Calculated properties

| crystal | space group | functional | mean Bader charge (Ba) [e] | mean Bader charge (Cu) [e] | mean Bader charge (P) [e] |
|---|---|---|---|---|---|
| BaCuP | P$\bar{6}$m2, #187 | r2SCAN meta-GGA | 1.29 | -0.01 | -1.28 |